formula, system, theory, remark, closest bonding distance of adsorbate Mo to surface Ni [Å], closest bonding distance of adsorbate Cl to surface Ni [Å], closest bonding distance of adsorbate O to surface Ni [Å], largest change in Mo-Cl bond length on adsorption [Å], largest change in Mo-O bond length on adsorption [Å]
MoO2Cl2 on clean Ni(100), 1.04 intact molecules per nm², r2SCAN+rVV10, "at best metastable, as a reacted form is lower in r2SCAN+rVV10", 2.46, 2.33, 1.97, 0.275, 0.134